Simulation summary

F on O's site next to Y on Hf's site in HfO2 in Pca21 (charge -1, spin 1/2, on the O site with 3 Hf at a mean 2.10 Å, about C1 symmetry, nucleus: F with 2 Hf at 2.16 to 2.20 Å and 1 Y at 2.36 Å, part of the defect, 2.16 Å from the atom with the most spin) was studied in r2SCAN on HSE06 geometries (remark: this charge is never the stable one; the electron may be partly the host's own; in a test radical the isotropic part was over 25% off the all-electron value), where its isotropic ¹⁹F hyperfine coupling a equals 0.94 MHz and its axial ¹⁹F hyperfine coupling b (A∥ = a + 2b) equals 3.42 MHz.